DFT results

Task: estimate the PBE result for Pb2Si4C3Ge3 (P3m1, trigonal) (remark: doubtful: it includes the strain energy of another functional's geometry).
Answer: ΔH_f 0.65 eV/atom

Q: What does PET-MAD-S 1.6 (machine-learned potential) give for RuAs4 (P21/c, monoclinic)?
A: The ΔH_f is -0.23 eV/atom.

Q: What does PBE give for PbHgS2 (R3m, rhombohedral) (remark: doubtful: it includes the strain energy of another functional's geometry)?
A: The ΔH_f is -0.32 eV/atom.

Q: What does PBE give for ordered InAs0.5Sb0.5 (P3m1, trigonal)?
A: The ΔH_f is -0.15 eV/atom.

Task: estimate the PBE+D3(BJ) result for Li2CaSnO4 (P-3m1, trigonal).
Answer: ΔH_f -2.00 eV/atom

Task: estimate the PBE result for ordered CdSe0.5Te0.5 (R-3m, rhombohedral).
Answer: ΔH_f -0.36 eV/atom

Q: What does PET-OMat-S (machine-learned potential) give for LiMnSb2 (P4/nmm, tetragonal)?
A: The ΔH_f is -0.06 eV/atom.

Task: estimate the PBE result for Ga2AlSbAs2 (I-4m2, tetragonal).
Answer: ΔH_f -0.30 eV/atom